DFT results

monoclinic FeCl2 (ferrous chloride) (C2/m); r2SCAN+U+rVV10; field gradient Vzz (Fe): 20.3 ×10²¹ V/m²; field gradient's asymmetry (Fe): 0.10; field gradient Vzz (Cl): -2.57 ×10²¹ V/m²; field gradient's asymmetry (Cl): 0.20; quadrupole coupling size (Cl): 5.08 MHz; highest NQR line (Cl): 2.56 MHz
orthorhombic Na4AgF5 (Immm); r2SCAN; field gradient Vzz (Ag): 4.01 ×10²¹ V/m²; field gradient's asymmetry (Ag): 0.57
monoclinic Zr3NiBi (P2_1/m); r2SCAN; field gradient Vzz (Ni): 8.93 ×10²¹ V/m²; field gradient's asymmetry (Ni): 0.20; quadrupole coupling size (Ni): 35.0 MHz; highest NQR line (Ni): 17.6 MHz; field gradient Vzz (Bi): 8.57 ×10²¹ V/m²; field gradient's asymmetry (Bi): 0.24
orthorhombic TlSrI3 (Cmcm); r2SCAN+rVV10; field gradient Vzz (Tl): 6.25 ×10²¹ V/m²; field gradient's asymmetry (Tl): 0.43; field gradient Vzz (Sr): 0.94 ×10²¹ V/m²; field gradient's asymmetry (Sr): 0.27; quadrupole coupling size (Sr): 6.92 MHz; highest NQR line (Sr): 1.15 MHz
Zr3Ni4Al2 (C2/m); r2SCAN; field gradient Vzz (Al): 3.56 ×10²¹ V/m²; field gradient's asymmetry (Al): 0.16; quadrupole coupling size (Al): 12.6 MHz; highest NQR line (Al): 3.76 MHz
orthorhombic BaLu2CuO5 (Lu211) (Pnma); r2SCAN+U; field gradient Vzz (Ba): 11.2 ×10²¹ V/m²; field gradient's asymmetry (Ba): 0.18; quadrupole coupling size (Ba): 63.8 MHz; highest NQR line (Ba): 32.1 MHz; field gradient Vzz (Cu): -13.1 ×10²¹ V/m²; field gradient's asymmetry (Cu): 0.01
hannayite ((NH4)2Mg3(HPO4)4·8H2O); r2SCAN+rVV10; field gradient Vzz (N): 0.36 ×10²¹ V/m²; field gradient's asymmetry (N): 0.29; quadrupole coupling size (N): 0.176 MHz; highest NQR line (N): 0.145 MHz
orthorhombic Y4NiSe3 (Cmmm); r2SCAN; field gradient Vzz (Ni): 2.33 ×10²¹ V/m²; field gradient's asymmetry (Ni): 0.49; quadrupole coupling size (Ni): 9.13 MHz; highest NQR line (Ni): 4.74 MHz
monoclinic TaOBr3 (tantalum oxytribromide) (C2/m); r2SCAN+rVV10; field gradient Vzz (Ta): -70.2 ×10²¹ V/m²; field gradient's asymmetry (Ta): 0.13; quadrupole coupling size (Ta): 5379 MHz; highest NQR line (Ta): 1151 MHz; field gradient Vzz (O): -0.29 ×10²¹ V/m²; field gradient's asymmetry (O): 0.16
cubic AuZr4S8 (F-43m); r2SCAN; field gradient Vzz (Au): 0.00 ×10²¹ V/m²; field gradient Vzz (Zr): 0.47 ×10²¹ V/m²; field gradient's asymmetry (Zr): 0.00; quadrupole coupling size (Zr): 2.00 MHz; highest NQR line (Zr): 0.599 MHz
orthorhombic Sr2Rh3 (Cmce); r2SCAN; field gradient Vzz (Sr): -4.55 ×10²¹ V/m²; field gradient's asymmetry (Sr): 0.84; quadrupole coupling size (Sr): 33.5 MHz; highest NQR line (Sr): 5.26 MHz
monoclinic Na8P2S (C2/m); r2SCAN; field gradient Vzz (P): -1.62 ×10²¹ V/m²; field gradient's asymmetry (P): 0.80; field gradient Vzz (S): -0.84 ×10²¹ V/m²; field gradient's asymmetry (S): 0.60; quadrupole coupling size (S): 1.42 MHz; highest NQR line (S): 0.750 MHz
tetragonal GeVO4 (I4_1md); r2SCAN+U; field gradient Vzz (Ge): -2.18 ×10²¹ V/m²; field gradient's asymmetry (Ge): 0.55; quadrupole coupling size (Ge): 10.3 MHz; highest NQR line (Ge): 1.68 MHz; field gradient Vzz (V): 5.37 ×10²¹ V/m²; field gradient's asymmetry (V): 0.41
triclinic Mg2FeO3 (P-1); r2SCAN+U; field gradient Vzz (Mg): -0.24 ×10²¹ V/m²; field gradient's asymmetry (Mg): 0.43; quadrupole coupling size (Mg): 1.16 MHz; highest NQR line (Mg): 0.337 MHz; field gradient Vzz (Fe): 18.7 ×10²¹ V/m²; field gradient's asymmetry (Fe): 0.25
monoclinic BaPd2In2 (C2/m); r2SCAN; field gradient Vzz (Ba): -8.71 ×10²¹ V/m²; field gradient's asymmetry (Ba): 0.26; quadrupole coupling size (Ba): 49.7 MHz; highest NQR line (Ba): 25.1 MHz; field gradient Vzz (Pd): 9.72 ×10²¹ V/m²; field gradient's asymmetry (Pd): 0.53
orthorhombic Ti2Pd2Au (Cmcm); r2SCAN; field gradient Vzz (Ti): -1.09 ×10²¹ V/m²; field gradient's asymmetry (Ti): 0.78; quadrupole coupling size (Ti): 6.48 MHz; highest NQR line (Ti): 1.30 MHz; field gradient Vzz (Pd): -4.56 ×10²¹ V/m²; field gradient's asymmetry (Pd): 0.14
tetragonal CdIn2SnBr6 (P4mm); r2SCAN+rVV10; field gradient Vzz (Sn): -6.30 ×10²¹ V/m²; field gradient's asymmetry (Sn): 0.00
LaScMnGe2 (I-4m2); r2SCAN; field gradient Vzz (Ge): 10.7 ×10²¹ V/m²; field gradient's asymmetry (Ge): 0.92; quadrupole coupling size (Ge): 50.8 MHz; highest NQR line (Ge): 7.85 MHz
cubic K3MoF6 (potassium hexafluoromolybdate(III)) (Fm-3m); r2SCAN+U; field gradient Vzz (Mo): 0.00 ×10²¹ V/m²; field gradient Vzz (F): 5.42 ×10²¹ V/m²; field gradient's asymmetry (F): 0.00
Co6ZnIn5 (Cmmm); r2SCAN; field gradient Vzz (Zn): 0.69 ×10²¹ V/m²; field gradient's asymmetry (Zn): 0.51; quadrupole coupling size (Zn): 2.02 MHz; highest NQR line (Zn): 0.579 MHz
C6H9Br2IN2 (P-1); r2SCAN+rVV10; field gradient Vzz (I): 163 ×10²¹ V/m²; field gradient's asymmetry (I): 0.02; quadrupole coupling size (I): 2710 MHz; highest NQR line (I): 813 MHz
HgCd2F6 (P42/mnm); r2SCAN; field gradient Vzz (Cd): 5.80 ×10²¹ V/m²; field gradient's asymmetry (Cd): 0.20
monoclinic InGaBi (P2_1/m); r2SCAN+rVV10; field gradient Vzz (In): -5.03 ×10²¹ V/m²; field gradient's asymmetry (In): 0.91; quadrupole coupling size (In): 93.9 MHz; highest NQR line (In): 14.5 MHz; field gradient Vzz (Ga): -4.69 ×10²¹ V/m²; field gradient's asymmetry (Ga): 0.62
tetragonal YCoRhSi2 (I-4m2); r2SCAN; field gradient Vzz (Y): -2.70 ×10²¹ V/m²; field gradient's asymmetry (Y): 0.00; field gradient Vzz (Co): -3.28 ×10²¹ V/m²; field gradient's asymmetry (Co): 0.00; quadrupole coupling size (Co): 33.3 MHz; highest NQR line (Co): 7.14 MHz